[GAM] MgCdZnTe₃, thin (010)-oriented layer, about 9 Å thick (on the ordered crystal's own axes), with S for the outermost Te: electron affinity = 4.0 eV
[r2SCAN meta-GGA] CdSnZnO₃ (space group P2₁/m, No. 11), (0 1 0) facet, 4.4 Å film: electron affinity = 4.0 eV
[r2SCAN+D3(BJ)+SOC] Sc₂InN₃ (space group Pmmn, No. 59), (1 0 0) facet, 9.6 Å film: electron affinity = 3.6 eV
[HSE06 hybrid DFT] CuSbS (space group Pnma, No. 62), (0 1 0) facet, 5.9 Å film: electron affinity = 4.2 eV
[DFT-LDA] TeSe (space group P2₁2₁2₁, No. 19), (0 0 1) facet, 11.2 Å film: electron affinity = 4.3 eV
[r2SCAN meta-GGA] ordered In₀.₅Ga₀.₅P (space group Cm, No. 8), (0 1 0) facet, 6.0 Å film: electron affinity = 4.7 eV
[r2SCAN+D3(BJ)-ATM] double perovskite CaHe₂ZrF₆, (1 1 0) facet, 9.0 Å film: electron affinity = 3.1 eV
[r2SCAN meta-GGA] Li₂Cu₂TiS₄ (space group I4̄2m, No. 121), (0 0 1) facet, 5.6 Å film: electron affinity = 2.0 eV
[GGA-PBEsol] HfSnSSe₃, neutral Se vacancy (V_Se) (site 3 of 3) in a sheet, 24-atom cell (remark: doubtful): electron affinity = 5.2 eV
[HSE06 hybrid DFT] CsRb₂LaF₆ (space group C2/m, No. 12), (0 1 0) facet, 10.5 Å film: electron affinity = 1.7 eV
[HSE06 hybrid DFT] CrBr2 (space group P42/mnm), (001) surface, 3.7 Å film: electron affinity = 4.2 eV
[WC] AlBNP (space group P3m1, No. 156), (112̄0) facet, 7.9 Å film: electron affinity = 3.5 eV
[DFT-LDA] Ag₂H₂F₅ (space group Immm, No. 71), (1 0 0) facet, 7.1 Å film: electron affinity = 7.0 eV
[SG4] Mo₃S₂Se₃Te (space group Cm, No. 8), freestanding sheet, 2 layers (remark: doubtful): electron affinity = 3.5 eV
[N12-SX] Sn₃SeTe₂ (space group P3̄m1, No. 164), (112̄0) facet, 8.7 Å film: electron affinity = 3.5 eV
[GGA-PBEsol] trirutile nickel tantalate, (1 0 0) facet, 9.5 Å film: electron affinity = 6.2 eV
[DFT-LDA] Pb2SeTe (space group Pmn21), (110) surface, 12.6 Å film: electron affinity = 4.3 eV
[r2SCAN+rVV10] Pb₄SnSe₅ (space group C2/m, No. 12), (1 0 0) facet, 18.6 Å film: electron affinity = 3.9 eV
[r2SCAN meta-GGA] Cs₂AgCl₇ (space group I4/mmm, No. 139), (0 1 0) facet, 7.6 Å film: electron affinity = 6.1 eV
[DFT-LDA] Na2CdSiSe4 (space group I-42m), (001) surface, 9.9 Å film: electron affinity = 5.7 eV
[GGA-PBEsol] SrCaMgP₂, thin (110)-oriented layer, about 8 Å thick (on the ordered crystal's own axes), with Hg for the outermost Ca: electron affinity = 3.1 eV
[HISS] zircon-type ScVO4 (space group I41/amd), (110) surface, 4.8 Å film: electron affinity = 4.4 eV
[r2SCAN+rVV10] Sr₂CrN₃ (space group P1̄, No. 2), (0 0 1) facet, 18.1 Å film: electron affinity = 2.3 eV
[DFT-LDA] ferruccite (NaBF4) (space group Cmcm), (100) surface, 3.4 Å film: electron affinity = 1.8 eV